{"compound": "near-interfacial V_O in an amorphous Al₂O₃/In₃GaZn₂O₈ bilayer, both layers amorphous", "system": "z = 5.2 Å into a-Al₂O₃ (z = 0 at interface 2), bonding neighbors: 3 Al", "method": "TASK", "remark": "one site in one model; one charge is only metastable; the defect moves or rebonds away from this site; a lower structure may be missing; the same calculation in HSE06 missed its lab check", "E(+2/+1) − E_V, with E_V of amorphous In₃GaZn₂O₈ [eV]": 4.73, "E(+2/0) − E_V, with E_V of amorphous In₃GaZn₂O₈ [eV]": 3.64}
{"compound": "an In vacancy near the interface of amorphous HfO2 on amorphous In3GaZn2O8", "system": "3.2 Å into the amorphous In3GaZn2O8 from interface 1", "method": "r²SCAN", "remark": "one site in one model; a metastable level in HSE06; the glass itself may hold the carrier; the same calculation in HSE06 missed its lab check", "E(-1/-2) − E_V, with E_V of amorphous In₃GaZn₂O₈ [eV]": 0.94, "E(-2/-3) − E_V, with E_V of amorphous In₃GaZn₂O₈ [eV]": 0.62}